B2GP-PLYP-D3(BJ)//ωB97X-D3(BJ) gives gaseous V(NEtMe)4 (name: tetrakis(ethylmethylamido)vanadium) (remark: not checked against measurements) a vertical ionization energy of 5.67 eV, an adiabatic ionization energy of 4.87 eV, an adiabatic electron affinity of 0.20 eV and an anion vertical detachment energy of 0.61 eV.
HSE06 on r2SCAN geometries gives an O atom (bonded to 1 Ga and 2 Zn; to 1 In, 1 Ga and 2 Zn without the defect; 2.75 Å from the defect) at an O vacancy holding one H (charge +1; as H on metal; the missing O was bonded to 3 In and 1 Zn; nearest metals Zn at 1.9 Å, In at 2.2 Å, In at 2.3 Å, In at 2.7 Å and Zn at 3.6 Å) in amorphous In-Ga-Zn oxide (In:Ga:Zn = 1:1:2) (remark: such values missed their lab check; a learned potential made the glass; includes a lasting rearrangement of the glass) a quadrupole coupling C_Q of ¹⁷O of 2.72 MHz.
DFT (r2SCAN) predicts that a Ga atom (bonded to 4 O; 2.66 Å from the defect) at an O vacancy holding one H (charge +1; as H on metal; the missing O was bonded to 1 In and 2 Ga; nearest metals Ga at 1.7 Å, In at 2.2 Å, Ga at 2.4 Å, Ga at 2.7 Å and Ga at 3.5 Å) in amorphous ternary oxide containing indium and gallium in a mole ratio of 3 to 1 (remark: such values missed their lab check; a learned potential made the glass) has a quadrupole coupling C_Q of ⁷¹Ga of -8.7 MHz and a field-gradient asymmetry η of 0.71.
ωB97M-V//ωB97X-D3(BJ) gives the gas-phase silylation Al(CH3)2Cl + SiHCl3 → Al(SiCl3)(CH3)Cl + CH4 a Eckart tunneling factor at the highest transition state (100 °C) of 4.4, a Eckart tunneling factor at the highest transition state (200 °C) of 2.3, a Eckart tunneling factor at the highest transition state (300 °C) of 1.7 and a Eckart tunneling factor at the highest transition state (400 °C) of 1.5.